1. Y6As2SbBi3 (space group C2/m, monoclinic), uniaxial strain ∥ [100]: -4.5%: MS1 mean density of states in a window of roughly ±0.4 eV centred on EF 0.151 states/eV per atom
2. AlGa5N2Sb4 (space group C2, monoclinic): r2SCAN mean density of states in a window of roughly ±0.4 eV centred on EF 0.161 states/eV per atom
3. RuTiBa2O6 (space group I4/mmm, tetragonal): PBEsol mean density of states in a window of roughly ±0.4 eV centred on EF 0.308 states/eV per atom, spin polarization near EF -44.54 %, largest atomic spin magnetic moment 1.140 Bohr magnetons
4. In2Ir (space group Fddd, orthorhombic), +3% biaxial (001) strain at constant perpendicular cell length: PBEsol mean density of states in a window of roughly ±0.4 eV centred on EF 0.570 states/eV per atom, energy relative to the unstrained structure 29.40 meV atom⁻¹, average in-plane stress (tensile positive) 7.381 GPa